{"formula": "reaction Ru(EtCp)(dmpd)* → Ru(EtCp)* + dmpd* on Ru(0001) precovered with 7.5 O per nm²", "case": "1.59 nm² cell, dmpd: 2,4-dimethylpentadienyl", "xc": "rev-vdW-DF2", "remark": "this method missed its lab check on clean surfaces' barriers; the path may rise further; only an estimate, as no saddle converged", "activation energy from the adsorbed reactant [eV]": 2.35, "apparent activation barrier, referenced to the gas-phase reactant [eV]": 0.87}
{"formula": "decomposition of surface-bound MoF2 to surface-bound MoF and fluorine adatom on Mo(110)", "xc": "rev-vdW-DF2", "remark": "this method missed its lab check", "activation energy from the adsorbed reactant [eV]": 0.93}